DFT results

r2SCAN predicts that Mn₂LaP₂ (I4/mmm) has a ρ_calc of 5.57 g/cm^3, a decomposition energy ΔEd (compound minus competing phases) of 9 meV atom⁻¹, a cohesive energy of 4.48 eV/atom and an electronic DOS g(EF) of 0.45 per eV per atom. HSE06 gives SnRu (P2₁3) a calculated Eg of 0.4 eV. r2SCAN gives Rh₂Fe₆N (Cmmm) a magnetization M of 2.1 μ_B/atom. r2SCAN gives NpF₄ (I422) a formation energy per atom of -4.0 eV/atom. r2SCAN predicts that VGeSb (P4/nmm) has a volume per atom of 17 Å3/atom. r²SCAN+rVV10 predicts that VZr₂NaSe₄ (R3̄m) has a largest atom-resolved magnetic moment of 2.28 μB, a saturation magnetization of 0.00 T, an abs(P(EF)) of 0.0 % and an energy by which FM order is favored over the best competing order of -25 meV per magnetic atom. r2SCAN gives CuIr₇Lu₃B₂ (C2) (no spin) a formation energy per atom of -0.6 eV/atom. r²SCAN+rVV10 predicts that LiF·3H₂O (P6₃22) has a magnetization M of 0.0 μ_B/atom.